zinc-blende GeSi in F-43m, interstitial O, ordered model, neutral | HSE06 (partly with r²SCAN force constants) + T-matrix and Boltzmann transport (remark: the same calculation in r2SCAN missed its lab check; from a small supercell, whose images affect the defect strongly; the real, disordered material conducts heat much less well; rough, as an atom is too loosely held to be harmonic) | defect concentration for a 10% reduction in lattice thermal conductivity at room temperature 6.1e+18 per cm³ | defect concentration for a 50% reduction in lattice thermal conductivity at room temperature 1e+20 per cm³
beta-Ga2O3 in C2/m, Fe_Ga, octahedral Ga site, charge +2, 3 unpaired electrons, no free-carrier scattering, averaged over directions | HSE06 (partly with r²SCAN force constants) + T-matrix and Boltzmann transport (remark: the same calculation in r2SCAN missed its lab check on dopants that give free carriers; the defect's scattering is probably a little low; leaves out scattering by the defect's spin or reorientation; the change in the bonds probably reaches beyond the atoms calculated) | defect concentration for a 10% reduction in lattice thermal conductivity at room temperature 8.7e+19 per cm³
wurtzite GaN in P63mc, Cl on N's site, charge +2, no free-carrier scattering, averaged over directions | PBEsol (partly with r²SCAN force constants) + T-matrix and Boltzmann transport (remark: the same calculation in r2SCAN missed its lab check on dopants that give free carriers; the defect's scattering is probably a little low) | defect concentration for a 10% reduction in lattice thermal conductivity at room temperature 6.9e+18 per cm³ | defect concentration for a 50% reduction in lattice thermal conductivity at room temperature 1.1e+20 per cm³
C in Fd-3m, interstitial H, charge -1, no free-carrier scattering | HSE06 (partly with r²SCAN force constants) + T-matrix and Boltzmann transport (remark: the same calculation in r2SCAN missed its lab check on dopants that give free carriers; from a small supercell, whose images affect the defect strongly) | defect concentration for a 10% reduction in lattice thermal conductivity at room temperature 4.9e+18 per cm³ | defect concentration for a 50% reduction in lattice thermal conductivity at room temperature 7.7e+19 per cm³
β-SiC, Y_Si, charge state -1, free-carrier scattering neglected | r²SCAN + T-matrix and Boltzmann transport (remark: this method missed its lab check on dopants that give free carriers; the defect's scattering is probably a little low; may not be converged in the phonon mesh) | defect concentration for a 10% reduction in lattice thermal conductivity at room temperature 1.7e+18 per cm³ | defect concentration for a 50% reduction in lattice thermal conductivity at room temperature 5.2e+19 per cm³
rhombohedral indium gallium zinc oxide in R3m, Er substitutional on In, ordered model, q = 0, orientational average | r²SCAN + T-matrix and Boltzmann transport (remark: this method missed its lab check; the real, disordered material conducts heat much less well) | defect concentration for a 10% reduction in lattice thermal conductivity at room temperature 9.2e+19 per cm³
rocksalt MgO, Y_Mg, charge state +1, free-carrier scattering neglected | PBEsol (partly with r²SCAN force constants) + T-matrix and Boltzmann transport (remark: the same calculation in r2SCAN missed its lab check on dopants that give free carriers; the defect's scattering is probably a little low) | defect concentration for a 10% reduction in lattice thermal conductivity at room temperature 2.3e+19 per cm³ | defect concentration for a 50% reduction in lattice thermal conductivity at room temperature 4e+20 per cm³
wurtzite AlN in P63mc, Bi on Al's site, charge +2, no free-carrier scattering, averaged over directions | HSE06 (partly with r²SCAN force constants) + T-matrix and Boltzmann transport (remark: the same calculation in r2SCAN missed its lab check on dopants that give free carriers; the defect's scattering is probably a little low; from a small supercell, whose images affect the defect strongly) | defect concentration for a 10% reduction in lattice thermal conductivity at room temperature 1.3e+18 per cm³ | defect concentration for a 50% reduction in lattice thermal conductivity at room temperature 3.3e+19 per cm³
zinc-blende GaP in F-43m, C on Ga's site, charge +1, no free-carrier scattering | HSE06 (partly with r²SCAN force constants) + T-matrix and Boltzmann transport (remark: the same calculation in r2SCAN missed its lab check on dopants that give free carriers; the defect's scattering is probably a little low) | defect concentration for a 10% reduction in lattice thermal conductivity at room temperature 9.3e+18 per cm³ | defect concentration for a 50% reduction in lattice thermal conductivity at room temperature 1.2e+20 per cm³
zincblende GaAs, Si_As, charge state -1, free-carrier scattering neglected | r²SCAN + T-matrix and Boltzmann transport (remark: this method missed its lab check on dopants that give free carriers; the defect's scattering is probably a little low) | defect concentration for a 10% reduction in lattice thermal conductivity at room temperature 6e+19 per cm³ | defect concentration for a 50% reduction in lattice thermal conductivity at room temperature 9.8e+20 per cm³
diamond cubic Si in Fd-3m, S on Si's site, charge +1, 1 unpaired electron, no free-carrier scattering | r²SCAN + T-matrix and Boltzmann transport (remark: this method missed its lab check on dopants that give free carriers; leaves out scattering by the defect's spin or reorientation) | defect concentration for a 10% reduction in lattice thermal conductivity at room temperature 2.1e+18 per cm³ | defect concentration for a 50% reduction in lattice thermal conductivity at room temperature 4.5e+19 per cm³
zinc-blende AlAs in F-43m, Ga on Al's site, neutral | PBEsol (partly with r²SCAN force constants) + T-matrix and Boltzmann transport (remark: the same calculation in r2SCAN missed its lab check) | defect concentration for a 10% reduction in lattice thermal conductivity at room temperature 2.1e+19 per cm³ | defect concentration for a 50% reduction in lattice thermal conductivity at room temperature 3.1e+20 per cm³
zincblende AlP in F-43m, Si_i, charge state +2, free-carrier scattering neglected | r²SCAN + T-matrix and Boltzmann transport (remark: this method missed its lab check on dopants that give free carriers; the defect's scattering is probably a little low; rough, as an atom is too loosely held to be harmonic) | defect concentration for a 10% reduction in lattice thermal conductivity at room temperature 3.3e+18 per cm³ | defect concentration for a 50% reduction in lattice thermal conductivity at room temperature 5.1e+19 per cm³
diamond-cubic Ge in Fd-3m, Cu on Ge's site, charge -3, no free-carrier scattering | PBEsol (partly with r²SCAN force constants) + T-matrix and Boltzmann transport (remark: the same calculation in r2SCAN missed its lab check on dopants that give free carriers; from a small supercell, whose images affect the defect strongly; the host's gap nearly or wholly closes in this functional; sensitive to a small gap between the defect's levels) | defect concentration for a 10% reduction in lattice thermal conductivity at room temperature 1.2e+19 per cm³ | defect concentration for a 50% reduction in lattice thermal conductivity at room temperature 2.3e+20 per cm³
α-Al2O3, C_O, orientationally averaged, +4 charge state, C displaced on relaxation into an interstitial–vacancy-like pair, without phonon–carrier scattering | PBEsol (partly with r²SCAN force constants) + T-matrix and Boltzmann transport (remark: the same calculation in r2SCAN missed its lab check on dopants that give free carriers; the defect's scattering is probably a little low) | defect concentration for a 10% reduction in lattice thermal conductivity at room temperature 1.6e+19 per cm³ | defect concentration for a 50% reduction in lattice thermal conductivity at room temperature 2.4e+20 per cm³
cubic BAs, Al_B, electrically neutral | HSE06 (partly with r²SCAN force constants) + T-matrix and Boltzmann transport (remark: the same calculation in r2SCAN missed its lab check) | defect concentration for a 10% reduction in lattice thermal conductivity at room temperature 5.2e+17 per cm³ | defect concentration for a 50% reduction in lattice thermal conductivity at room temperature 6.2e+18 per cm³
monoclinic HfO2, O vacancy, O site with CN = 3, uncharged, mean over directions | HSE06 (partly with r²SCAN force constants) + T-matrix and Boltzmann transport (remark: the same calculation in r2SCAN missed its lab check; the host's anharmonic force constants fit less well than usual; a lower structure may have been missed; this charge state may not be the stable one) | defect concentration for a 10% reduction in lattice thermal conductivity at room temperature 8.2e+19 per cm³
beta-Si3N4 in P63/m, Y_Si, charge state -1, free-carrier scattering neglected, directionally averaged | HSE06 (partly with r²SCAN force constants) + T-matrix and Boltzmann transport (remark: the same calculation in r2SCAN missed its lab check on dopants that give free carriers; the defect's scattering is probably a little low; this method makes the pure crystal's conductivity far too high; a defect's relative effect may be much too large) | defect concentration for a 10% reduction in lattice thermal conductivity at room temperature 1.6e+18 per cm³ | defect concentration for a 50% reduction in lattice thermal conductivity at room temperature 2.4e+19 per cm³
zinc-blende InP in F-43m, Nb on In's site, neutral, 2 unpaired electrons | HSE06 (partly with r²SCAN force constants) + T-matrix and Boltzmann transport (remark: the same calculation in r2SCAN missed its lab check; leaves out scattering by the defect's spin or reorientation; from a small supercell, whose images affect the defect strongly) | defect concentration for a 10% reduction in lattice thermal conductivity at room temperature 1.4e+19 per cm³ | defect concentration for a 50% reduction in lattice thermal conductivity at room temperature 2e+20 per cm³